Simulation summary

* F/a-Al₂O₃ at 7.2 F atoms nm⁻², surface Al atom (bonded to F and 4 O, and to Cl of the adsorbate; 1.9 Å below the adsorbate-free surface's top heavy atom) beside intact adsorbed SiHCl3, at a coverage of 0.90/nm²: HSE06 ΔSCF on r2SCAN+rVV10 geometries (remark: its lab check passed, but had no case like this; one small patch, and a learned potential made the glass; the surface is metastable, as it has a lower form; its calibration, in a metal, may not carry over; at best metastable, as a reacted form is lower) Al 2p3/2 core ionization energy (relative to the vacuum level of the surface with no adsorbate, calibrated using one experimental peak) 81.93 eV
* pristine aluminum (111) substrate, surface Al atom (bonded to 6 Al, and to C of the adsorbate; 0.6 Å above the adsorbate-free surface's top heavy atom) beside the adsorbed product of the step AlMe2(OiPr) → AlMe(OiPr)* + Me*, at a coverage of 0.91/nm²: RPBE ΔSCF on r2SCAN+rVV10 geometries (remark: its lab check passed, but had no case like this; the product may have lower forms) Al 2p3/2 core-level binding energy (CLBE, Fermi-level reference, aligned to one measured peak) 72.60 eV, aluminum 2p3/2 core-electron binding energy shift (ΔCEBE) from the same level in the substrate -0.05 eV